PBE gives a neutral C interstitial in CsCl-type SiRu (Pm-3m) (32-atom cell, Ru-rich) (remark: doubtful: it includes the strain energy of another functional's geometry) an E_form of 4.07 eV.
PBEsol gives the (110) Ni2Si surface (Fm-3m, #225) (thickness t = 5.6 Å) (remark: doubtful: it includes the strain energy of another functional's geometry) a surface formation energy of 1.78 J/m².
PBE gives GaRu3 (P63/mmc, #194) a DOS near EF (about ±0.2 eV) of 1.427 states/eV per atom.
PBEsol gives the (0001) SnO2 surface (P3121, #152) (thickness t = 12.5 Å) a VBM depth below vacuum of 7.30 eV. Experiment gives SnO2 (P42/mnm) an ionisation energy of 7.9 eV (valence band maximum relative to vacuum).